First-principles data

With GW (G0W0@PBE), we obtain for tetragonal Li$_6$NBr$_3$ (I4/m) (initial space group Cm) a computed E$_g$ (direct) of 3.845 eV.